Computed values

According to PBEsol ΔSCF on r2SCAN+rVV10 geometries, a Mo atom (bonded to O and 4 Cl, and to Rh of the surface) of intact adsorbed MoOCl4 on bare Rh(111) (coverage 1.01 per nm²) (remark: not checked against measurements; at best metastable, as a reacted form is lower; less sure for a transition metal in a compound) has a core-level Mo 3d5/2 binding-energy shift (relative to Mo bonded to O and 4 Cl in gaseous MoOCl4, after adding the adsorbate-free surface's work function) of -5.21 eV.